{"compound": "grain-boundary diffusion of N along the Σ11 (113)[1-10] symmetric tilt boundary of fcc Au", "method": "PBEsol", "remark": "the same calculation in r2SCAN missed its lab check", "segregation energy from its most stable site in bulk Au (negative if bound) [eV]": -0.50}